compound	case	functional	remark	transition level above valence band of GaN (+1/0) [eV]	transition level below conduction band of GaN (+1/0) [eV]	transition level above valence band of Al0.25Ga0.75N (+1/0) [eV]	transition level below conduction band of Al0.25Ga0.75N (+1/0) [eV]
missing aluminum atom near the interface of Al0.25Ga0.75N coherently grown on GaN(0001)	Ga-polar (0001) GaN/Al0.25Ga0.75N interface 1, 4.2 Å into the Al0.25Ga0.75N, site with 4 N bonds	hybrid DFT (HSE06)	one site in one model; a metastable level; a broken-symmetry spin state; this method missed its lab check	0.74	2.47	0.91	2.80